crystal; symmetry; case; functional; remark; result; measured
InGa4AsSb4; R3m; -; AM05; -; DOS within ~0.2 eV of EF 0.043 states/eV per atom; -
NaRb4H5; R-3m, rhombohedral; -; evGW@r²SCAN; -; calculated band gap Eg 6.27 eV; -
Cu5Ti; Cmmm, orthorhombic; -; r2SCAN; -; calculated band gap Eg 0.00 eV; -
CaFe2Al3; P4/mmm; on the lattice of CaRu2Al3; PBEsol+DMFT; -; "maximum dynamically screened moment of a d shell in the paramagnetic state 1.067 μB; largest instantaneous d-shell moment m_inst 1.950 μB; quasiparticle mass renormalisation 2.359"; -
Na2Rb2SeTe; P4mm, tetragonal; on the lattice of Cs2Na2SeTe; r²SCAN+D3(BJ); -; calculated minimum direct band gap 2.308 eV; -
BaCaNi; P21/m; -1% uniaxial strain along [100]; GAM; without LO-TO splitting; highest Γ-point phonon frequency 178 cm⁻¹; -
TaYB4; P6/mmm, hexagonal; on the lattice of YVB4; HSE06; -; calculated band gap Eg 0.00 eV; -
ZnAg2GeTe4; I-4, tetragonal; -; PBEsol; without LO-TO splitting; highest Γ-point phonon frequency 212 cm⁻¹; -
L12 AlCu3; -; -; OFR2; -; calculated band gap Eg 0.00 eV; -
Hg3Mg2STe4; R3m, rhombohedral; -; PBEsol; -; volume 32.1 Å³ per atom; -
Cd3SnTe4; I-42m; on the lattice of Zn3SnTe4; r2SCAN; -; "mean NN distance 2.732 Å; mean distance between the cadmium site and the 4 closest atoms 2.709 Å"; -
TaAl; P213; -; HSE06; -; calculated band gap Eg 0.00 eV; TaAl (phase not stated): band gap = 0 eV (metallic, no gap)
Al3Ru5; P-6m2, hexagonal; -; r2SCAN; -; DOS within ~0.2 eV of EF 0.662 states/eV per atom; -
TiHfSe2Te2; Pm, monoclinic; +1% biaxial strain in the (100) plane; HISS; doubtful; calculated minimum direct band gap 0.318 eV; -
NiW2Ta3; P4/mmm, tetragonal; -; HSE06; without LO-TO splitting; highest Γ-point phonon frequency 210 cm⁻¹; -
Pb3Ge2Se2Te3; R3m, rhombohedral; -; PBEsol; -; volume 28.4 Å³ per atom; -
Cs2MgH4; I4/mmm; +1.6% uniaxial strain along [100]; r2SCAN; -; "strain energy per atom 0.466 meV/atom; σ_uniaxial (tensile > 0) 0.477 GPa"; -
Ba2ZnH6; P-3m1; -; WC+SOC; -; harmonic average of the effective mass of holes over crystal directions 0.427 m0; -
AuAgCs3Cl2Br3; I4mm, tetragonal; -; rMS-RPBEl; -; CBM effective mass 0.51 m0; -
AlHf5C2; P-6m2, hexagonal; -; HSE06; doubtful: it includes the strain energy of another functional's geometry; formation energy -0.67 eV atom⁻¹; -
Ga7NSb6; R3m; -; PBEsol; -; calculated band gap Eg 0.00 eV; -
thallous phosphate; P6_3, hexagonal; -; r2SCAN; -; formation energy -1.68 eV atom⁻¹; -
Cu4PdTa; F-43m, cubic; -; HSE06; -; calculated band gap Eg 0.00 eV; -
Sn3InRh2; Fmm2, orthorhombic; -; TPSS; -; DOS within ~0.2 eV of EF 0.455 states/eV per atom; -